Computed values

compound, symmetry, theory, result, experiment
Ta2RhS6, "C2/m, no. 12", r2SCAN+rVV10, Im ε_inter at ħω = 0.5 eV 10; Im ε_inter at ħω = 0.75 eV 9.5; Im ε_inter at ħω = 1 eV 5.0; Im ε_inter at ħω = 1.25 eV 4.0; Im ε_inter at ħω = 1.5 eV 4.3; Im ε_inter at ħω = 2 eV 5.9, -
CaMnZnH6, "P63/mmc, no. 194", r²SCAN, Mn quadrupolar coupling magnitude 26.7 MHz; highest zero-field quadrupole resonance frequency of the Mn nuclei 7.69 MHz; principal component of the electric field gradient at the zinc site 7.60 ×10²¹ V/m²; electric field gradient asymmetry η at the zinc nucleus 0.04; Zn quadrupolar coupling magnitude 22.4 MHz; highest zero-field quadrupole resonance frequency of the Zn nuclei 6.72 MHz, -
NaLiMnTe2, "P3m1, no. 156", HSE, computed band-gap energy 2.57 eV, -
FeCo2Ir, "P4/mmm, no. 123", r²SCAN, G-modulus 84.0 GPa; Young's modulus 224 GPa; Poisson's ratio 0.34; crystallographic density Dx 12.3 g/cc; bulk modulus B 228 GPa; universal anisotropy factor AU 4.4, -
V5Zn, C2/m, r²SCAN, position of the reflectivity dip 500 nm; dip reflectance 53 %, -
C3H3NOS2, P21/c, r2SCAN+rVV10, G-modulus 6.8 GPa; Young's modulus 17.5 GPa; Poisson's ratio 0.28; crystallographic density Dx 1.73 g/cc; bulk modulus B 12.9 GPa; universal anisotropy factor AU 2.8, -
ZnS (zinc monosulfide), "P63mc, no. 186", GW (G0W0 from r2SCAN), "computed smallest direct band-gap energy Eg,dir 3.66 eV; QP renormalization factor Z_VBM 0.78; quasiparticle renormalization factor Z at the CBM 0.82; computed band gap including spin-orbit coupling 3.64 eV; computed minimum vertical band gap in the presence of SOC 3.64 eV", "ZnS (phase not stated): band gap = 3.68 eV (300 K); ZnS (sphalerite, F-43m): band gap = 3.8 eV (p-type)"
K3Cd4F12, "Im-3, no. 204", r²SCAN, L* value 5; a* 7; b* coordinate in CIELAB colour space -14; metric chroma C*ab 15, -
Pd9GaSb2, P4/mmm, r²SCAN, Pd 4d orbital occupancy per atom 9.3; Pd 4d-band center vs. EF (occupied states) -3.11 eV; Ga 4s orbital occupancy per atom 1.3; Ga 4s-band center vs. EF (occupied states) -6.64 eV; Ga 4p orbital occupancy per atom 1.9; Ga 4p-band center vs. EF (occupied states) -4.14 eV, -
Mg2VAu8, C2/m, r²SCAN, electronic density of states N(EF) with SO coupling 0.34 per eV per atom, -
In3Te4, "R-3m, no. 166", r2SCAN+rVV10, In 5s orbital occupancy per atom 1.2; In 5s-band center vs. EF (occupied states) -5.63 eV; In 5p orbital occupancy per atom 1.7; Te 5s orbital occupancy per atom 1.7; Te 5s-band center vs. EF (occupied states) -11.21 eV; Te 5p orbital occupancy per atom 4.3, -
MgHfN2, "Pnma, no. 62", r2SCAN shifted to the HSE06 gap, "refractive index na at 589 nm 2.43; refractive index for 589 nm light polarised parallel to the b-axis 2.56; n (E ∥ c, λ = 589 nm) 2.42", -
Li2AgSn, "F-43m, no. 216", r²SCAN, G-modulus 25.7 GPa; Young's modulus 66.3 GPa; Poisson's ratio 0.29; crystallographic density Dx 5.70 g/cc; bulk modulus B 52.1 GPa; universal anisotropy factor AU 3.8, -
Ca3RhZn3, "C2/m, no. 12", r²SCAN, average Bader charge of Ca 1.32 e; average Bader charge of Rh -1.48 e; average Bader charge of Zn -0.83 e, -
CrSiSe2F, "P4/mmm, no. 123", r²SCAN, net spin moment 0.00 μB per atom, -
Sr2UP3, "C2/m, no. 12", r2SCAN+rVV10, mean atomic volume 26.4 Å³ per atom, -
RbCdPuTe3, "Cmcm, no. 63", HSE, computed band-gap energy 1.71 eV, -
YAu11In, "C2/m, no. 12", r²SCAN, 4d-projected local density of states at the Fermi level per eV per yttrium atom 0.66; 5d-projected local density of states at the Fermi level per eV per gold atom 0.087; 5s-projected local density of states at the Fermi level per eV per indium atom 0.094; 5p-projected local density of states at the Fermi level per eV per indium atom 0.45, -
La2InSn5, Pbam, r²SCAN, Im ε_inter at ħω = 0.5 eV 111; Im ε_inter at ħω = 0.75 eV 81; Im ε_inter at ħω = 1 eV 63; Im ε_inter at ħω = 1.25 eV 40; Im ε_inter at ħω = 1.5 eV 29; Im ε_inter at ħω = 2 eV 21, -
Hf4AgIn, Cmmm, r²SCAN, "abs. cross section per particle volume (small sphere in water, 400–700 nm) 13 μm²/μm³; abs. cross section per particle volume (small sphere in water, 700–1350 nm) 5.1 μm²/μm³", -
C7H6Cl2N2O, "P21/c, no. 14", r2SCAN+rVV10, C 2p orbital occupancy per atom 2.6; centroid of the occupied C 2p PDOS (E_VBM = 0) -4.65 eV; H 1s orbital occupancy per atom 0.6; centroid of the occupied H 1s PDOS (E_VBM = 0) -5.99 eV; O 2p orbital occupancy per atom 4.7; centroid of the occupied O 2p PDOS (E_VBM = 0) -2.82 eV, -
Rb2SmAcTe4, P2/m, r2SCAN+rVV10, electron effective mass mn* (density of states) 0.83 m_e; 300 K effective density of conduction-band states NC 1.9e+19 per cm³; energy separation to the next conduction band 0.05 eV; effective mass (holes) 0.70 m_e; DOS effective mass m*_DOS (holes) 1.1 m_e; effective density of states for holes at T = 300 K 2.9e+19 per cm³, -
Cs3Na3CdCl8, "R-3m, no. 166", r2SCAN+rVV10, mn* parallel to the (001) plane 0.51 m_e; electron effective mass along the c axis 0.55 m_e, -
Mg3MoN4, Pmn21, r²SCAN, average volume of magnesium atoms by Bader partitioning 5.3 Å³; average volume of molybdenum atoms by Bader partitioning 11.4 Å³; average volume of nitrogen atoms by Bader partitioning 18.7 Å³, -